We ran PBEsol on r²SCAN+rVV10 geometries on an isolated slab with 8 metal-atom layers built from bulk ferroelectric Pca21 HfO2 in the (101) orientation (polar axis: c, cell: 1x2 (73 Å²), positive face: F⁻ added, negative face: F replaces O, 1 of each per cell) (remark: not checked against measurements; includes the effect of the field from its faces' net charge) and found that its slab excess energy over the bulk crystal and isolated HF and H2O at 0 K, divided by the combined area of both faces is 1.463 J/m², its energy measured from bulk monoclinic (P21/c) and reservoirs of free HF and H2O at 0 K is 475.5 meV per cation and its reaction energy per pair of surface charges added to the bare film, consuming HF and releasing H2O (negative = favorable) is -4.603 eV.
We ran r²SCAN on r²SCAN+rVV10 geometries on a free-standing (111) film of 5 cation layers cut from polar orthorhombic (Pca21) ZrO2 (polar axis c, with 1 HF taken up on each face per 46 Å² cell) (remark: not checked against measurements; includes the effect of the field from its faces' net charge; it may have no barrier to the lower form; only metastable) and found that its surface excess energy per unit area relative to the parent crystal and gaseous HF at 0 K, averaged over both sides is 0.646 J/m², its relative energy ΔE taking the bulk m-phase (P21/c) and isolated HF at 0 K as zero is 234.5 meV per cation and its integral adsorption energy per HF, starting from the uncovered film (negative for exothermic uptake) is -2.006 eV.
We ran HSE06 on r²SCAN+rVV10 geometries on a free-standing Hf0.5Zr0.5O2 slab (parent phase: tetragonal P42/nmc, orientation: (110), cation layers: 6) (indices based on a 3.6 × 3.6 × 5.2 Å unit cell, alternating Hf/Zr layers, 1 substitution(s) of 2 Cl for one O per 26 Å² on each side) (remark: not checked against measurements; the film left that phase as it relaxed, and what it became depends on the search) and found that its slab excess energy over the bulk crystal and isolated HCl and H2O at 0 K, divided by the combined area of both faces is 0.859 J/m², its energy measured from bulk monoclinic (P21/c) and reservoirs of free HCl and H2O at 0 K is 359.1 meV per cation, its reaction energy relative to the bare film per O replaced by 2 Cl, consuming HCl and releasing H2O (negative if favorable) is -1.559 eV and its magnitude of the vacuum potential step across the slab is 0.00 eV.